Simulation summary

At the DFT-r2SCAN level, Lu2Au3Hg in P4mm shows a net moment of 0.0 μB/atom. At the PBEsol, with the gap widened to HSE06's level, K2ZnSn in No. 63 (carriers: electrons) shows an electronic permittivity with the gap widened to HSE06's of 10.1 and a static permittivity with the gap widened to HSE06's of 15.6. At the DFT-r2SCAN level, Ba3Pb5S8 in No. 166 shows a volume of 29 Å³/atom. According to DFT-HSE06, CuSbSe2 in No. 36 has a computed least direct gap of 0.93 eV. According to r²SCAN+rVV10, Li4NH in I41/a has a density of 1.25 g/cm³, an energy above competing phases of -4 meV/atom and a cohesive energy of 2.74 eV/atom. At the DFT-r2SCAN level, LiAlC in Pnma shows a computed Kane energy of the transition across the least direct gap of 0.00 eV. At the r²SCAN with the coupling to phonons level, ErNb3C4 in No. 13 shows a Sommerfeld coefficient γ in r2SCAN of 11.88 mJ/(mol K²). At the r²SCAN+rVV10 with independent particles and HSE06's gap, at 589 nm level, BaSrSbO4 in No. 1 shows a birefringence at 589 nm, if that lies below the direct gap of 0.155 and a refractive index at 589 nm, if that lies below the direct gap of 2.18. At the DFT-r2SCAN level, KNa2Al3F12 in No. 12 shows an energy of formation of -3.6 eV/atom. At the DFT-r2SCAN level, RbNaSiF6 in No. 216 (remark: without LO-TO splitting) shows a top optical phonon of 730 cm-1. At the DFT-r2SCAN level, TmPd4Al in I4/mmm (remark: 4f levels left out) shows a computed band gap of 0.0 eV. According to r²SCAN+rVV10, Cs2KAsCl6 in No. 225 has a net moment of 0.0 μB/atom. According to DFT-HSE06, stibnite (Sb2S3) in Pnma has a computed least direct gap of 2.04 eV and a computed band gap with spin-orbit coupling of 1.84 eV. As measured, it has a smallest direct gap of 1.72 eV (single crystal, direct, optical absorption) and a band gap of 1.7 eV (antimonite). According to r²SCAN+rVV10, LiSn2Se3 in No. 71 has a volume of 24 Å³/atom. According to DFT-PBEsol, Ti3AuN in No. 221 has a density of 8.62 g/cm³ and a states at Fermi level of 1.16 per eV per atom. At the r²SCAN+rVV10 level, BaSnGeH in P4/nmm shows a net moment of 0.0 μB/atom.